First-principles data

harmonic transition-state theory on RPBE//rev-vdW-DF2 run on reaction Ru(C6H6)(tmm)* → Ru(tmm)* + C6H6* on Ru(0001) precovered with 10.1 O per nm², 1.59 nm² cell, tmm: trimethylenemethane (remark: the path may rise further; only an estimate, as no saddle converged; may be too fast, as any rise to the separated fragments isn't counted) finished: decadic logarithm of the reactive sticking coefficient at 300 °C in the absence of blocking by the layer = -14.2